Calculated properties

Within rev-vdW-DF2, PdRuCo8 in P2/m is found to have a magnetization M of 1.31 μB per atom.
rhombohedral AlGaO6Ti2 in R3, #146 (+3% (0001) biaxial strain) was studied in DFT-PBEsol, where its magnetization M equals 0.20 μB per atom.